Calculated properties

formula, space group, system, functional, remark, ¹⁷O Fermi contact term [MHz], uniaxial hyperfine constant b of the oxygen-17 nucleus (A∥ = a + 2b) [MHz], ¹⁷O quadrupole coupling constant [MHz], Voronoi spin population of the atom [electrons]
monoclinic ZrO2, #14, "silver at the zirconium position (Ag_{Zr}), charge -2, spin 1/2, about C1 symmetry, nucleus: O with 3 Zr at 2.09 to 2.22 Å and 1 Ag at 2.12 Å, 2.12 Å from the atom with the most spin", PBEsol on HSE06 geometries, -, -34.9, -14.2, -1.95, 0.089
theta-Al2O3, C2/m, "Mg on Al's site next to interstitial H, charge +1, spin 1/2, on the Al site with 6 O at a mean 1.93 Å, about C1 symmetry, nucleus: O with 2 Al at 1.83 to 1.98 Å and 1 Mg at 2.11 Å, with the most spin", DD-PBE0 on HSE06 geometries, "HSE06, which gave the structure, may spread the hole too far", -58.7, -130, -14.9, 0.864
baddeleyite-type HfO2, -, "zirconium–lanthanum complex (Zr_{Hf}–La_{Hf}), charge 0, spin 1/2, about C1 symmetry, nucleus: O with 1 O at 2.09 Å and 4 Hf at 2.19 to 2.46 Å, 2.09 Å from the atom with the most spin", PBEsol on HSE06 geometries, -, -53.4, -61.4, -5.63, 0.390
monoclinic Ga2O3, -, "tin–calcium complex (Sn_{Ga}–Ca_{Ga}), charge +1, spin 1/2, on the Ga site with 6 O at a mean 2.00 Å and the Ga site with 6 O at a mean 2.00 Å, about C1 symmetry, nucleus: O with 3 Ga at 1.86 to 1.95 Å, 2.76 Å from the atom with the most spin", PBEsol on HSE06 geometries, -, -5.86, -11.5, 5.81, 0.072
HfZrO4, #7, "cobalt at the hafnium position (Co_{Hf}), polar orthorhombic phase, Hf and Zr in alternate (001) planes, charge -2, spin 3/2, about C1 symmetry, nucleus: O with 2 Zr at 2.08 to 2.20 Å, 1 Hf at 2.16 Å and 1 Co at 2.28 Å, 2.28 Å from the atom with the most spin", PBEsol on HSE06 geometries, -, -9.27, -3.09, -1.58, 0.048